DFT results

Q: What does MS2 give for NiZn2Cu5 (Pmmm, #47)?
A: The electronic DOS in a window of about ±0.2 eV centered on the Fermi energy is 0.361 states/eV per atom.

Q: What does PET-MAD-S 1.6 (machine-learned potential) give for CaRhInSn (Cmc21, #36) (at 2 GPa)?
A: The volume per atom is 22 Å^3/atom.

Task: estimate the WC result for BaMgAu (P4/nmm, #129) (remark: doubtful: it relaxed to a cell whose proportions differ from the given one's by over 8%).
Answer: formation energy per atom -0.6 eV/atom

Task: estimate the HSE03+SOC result for NbAgSi2 (P4/nmm, #129).
Answer: volume per atom 15 Å^3/atom

Task: estimate the HSE06+D3 result for C4H10N2O2 (Pnma) (+0.8% biaxial strain in the (100) plane).
Answer: me* 2.15 m₀

Q: What does HLE17 give for MoRh2Al3 (P4/mmm, #123)?
A: The electronic DOS in a window of about ±0.2 eV centered on the Fermi energy is 0.490 states/eV per atom, the electron spin polarization in an energy window around EF is 28.47 % and the highest spin magnetic moment among all atomic sites is 1.151 Bohr magnetons.

Task: estimate the PET-OMat-S (machine-learned potential) result for Cs2LiMnH6 (P-3m1, #164).
Answer: formation energy per atom -0.2 eV/atom

Task: estimate the GGA-PBEsol result for Ag2AuCu5 (Amm2) (at 5 GPa).
Answer: electronic DOS in a window of about ±0.2 eV centered on the Fermi energy 0.278 states/eV per atom